When C14H9ClN2 in P2_1 is calculated with r2SCAN+rVV10, the average Bader volume per C atom is 10.0 Å^3, the average Bader volume per H atom is 6.5 Å^3, the average Bader volume per N atom is 15.3 Å^3 and the average Bader volume per Cl atom is 29.3 Å^3. We ran r²SCAN on Cs2CdV2O6Cl2 in Cm and found that its average Bader volume per Cs atom is 36.1 Å^3, its average Bader volume per Cd atom is 16.0 Å^3, its average Bader volume per V atom is 7.8 Å^3, its average Bader volume per O atom is 18.0 Å^3 and its average Bader volume per Cl atom is 31.9 Å^3. When BeGa2I4 in Cm is calculated with r2SCAN+rVV10, the average Bader volume per Be atom is 2.7 Å^3, the average Bader volume per Ga atom is 25.8 Å^3 and the average Bader volume per I atom is 46.1 Å^3. We ran r²SCAN on Mg3MoH6 in R-3 and found that its average Bader volume per Mg atom is 5.8 Å^3, its average Bader volume per Mo atom is 20.9 Å^3 and its average Bader volume per H atom is 9.4 Å^3. We ran r²SCAN on KNa11 in P6/mmm and found that its average Bader volume per K atom is 33.9 Å^3 and its average Bader volume per Na atom is 41.1 Å^3. When Cr3P in Pm-3n is calculated with r²SCAN, the average Bader volume per Cr atom is 9.6 Å^3 and the average Bader volume per P atom is 14.6 Å^3. When Ac2O2Te in I4/mmm is calculated with r²SCAN, the average Bader volume per Ac atom is 23.9 Å^3, the average Bader volume per O atom is 14.8 Å^3 and the average Bader volume per Te atom is 46.2 Å^3. We ran r²SCAN on Gd3(BO3)S3 in P-1 and found that its average Bader volume per Gd atom is 15.6 Å^3, its average Bader volume per B atom is 1.5 Å^3, its average Bader volume per O atom is 13.8 Å^3 and its average Bader volume per S atom is 26.6 Å^3. We ran r²SCAN on La3AgAl3Sn2 in P-62m and found that its average Bader volume per La atom is 24.1 Å^3, its average Bader volume per Ag atom is 26.4 Å^3, its average Bader volume per Al atom is 20.9 Å^3 and its average Bader volume per Sn atom is 34.6 Å^3. We ran r2SCAN+rVV10 on Pb2USe4 in Pbam and found that its average Bader volume per Pb atom is 27.1 Å^3, its average Bader volume per U atom is 21.0 Å^3 and its average Bader volume per Se atom is 33.7 Å^3. We ran r2SCAN+rVV10 on C8HKN4O2 in P21/c and found that its average Bader volume per K atom is 19.5 Å^3, its average Bader volume per C atom is 8.2 Å^3, its average Bader volume per O atom is 17.8 Å^3, its average Bader volume per N atom is 18.9 Å^3 and its average Bader volume per H atom is 3.0 Å^3. When Cd3ZnO4 in P-43m is calculated with r²SCAN, the average Bader volume per Cd atom is 17.3 Å^3, the average Bader volume per Zn atom is 11.1 Å^3 and the average Bader volume per O atom is 14.3 Å^3. We ran r²SCAN on Ca2YIn9 in P4/mmm and found that its average Bader volume per Ca atom is 14.4 Å^3, its average Bader volume per Y atom is 17.6 Å^3 and its average Bader volume per In atom is 28.5 Å^3. When Ba4NBr3 in Pmn21 is calculated with r2SCAN+rVV10, the average Bader volume per Ba atom is 34.6 Å^3, the average Bader volume per N atom is 25.2 Å^3 and the average Bader volume per Br atom is 43.0 Å^3. When PaOS in P4/nmm is calculated with r²SCAN, the average Bader volume per Pa atom is 17.0 Å^3, the average Bader volume per O atom is 10.7 Å^3 and the average Bader volume per S atom is 21.9 Å^3. When Rh6PtSn in C2/m is calculated with r²SCAN, the average Bader volume per Rh atom is 14.5 Å^3, the average Bader volume per Pt atom is 16.0 Å^3 and the average Bader volume per Sn atom is 14.0 Å^3. We ran r²SCAN on MgPd3H in Pm-3m and found that its average Bader volume per Mg atom is 5.6 Å^3, its average Bader volume per Pd atom is 18.4 Å^3 and its average Bader volume per H atom is 2.7 Å^3. We ran r²SCAN on CeZnSn in P6_3/mmc and found that its average Bader volume per Ce atom is 23.4 Å^3, its average Bader volume per Zn atom is 19.5 Å^3 and its average Bader volume per Sn atom is 33.6 Å^3. When IrPdSb in P21/m is calculated with r²SCAN, the average Bader volume per Ir atom is 17.7 Å^3, the average Bader volume per Pd atom is 17.8 Å^3 and the average Bader volume per Sb atom is 17.5 Å^3. We ran r²SCAN on SmNi2As2 in I4/mmm and found that its average Bader volume per Sm atom is 18.0 Å^3, its average Bader volume per Ni atom is 12.6 Å^3 and its average Bader volume per As atom is 19.1 Å^3. When Bi2HgNpO8 in Cmmm is calculated with r²SCAN, the average Bader volume per Bi atom is 17.2 Å^3, the average Bader volume per Hg atom is 20.0 Å^3, the average Bader volume per Np atom is 13.3 Å^3 and the average Bader volume per O atom is 14.5 Å^3. When Ag3UI2F6 in C2/m is calculated with r2SCAN+U, the average Bader volume per Ag atom is 23.5 Å^3, the average Bader volume per U atom is 15.6 Å^3, the average Bader volume per I atom is 41.3 Å^3 and the average Bader volume per F atom is 16.3 Å^3. When Pd2AuIn2 in P4/mbm is calculated with r²SCAN, the average Bader volume per Pd atom is 18.0 Å^3, the average Bader volume per Au atom is 22.3 Å^3 and the average Bader volume per In atom is 16.4 Å^3. We ran r²SCAN on La8CoRhAu2 in P2/m and found that its average Bader volume per La atom is 29.3 Å^3, its average Bader volume per Co atom is 28.3 Å^3, its average Bader volume per Rh atom is 34.7 Å^3 and its average Bader volume per Au atom is 40.7 Å^3.